Calculated properties

According to RPBE, Cu diffusion along the Σ7 (21-30)[0001] symmetric tilt grain boundary in hcp Ru (remark: the same calculation in r2SCAN missed its lab check) has a ΔE_seg (reference: most stable solute site in bulk Ru, negative = segregation favored) of -0.62 eV.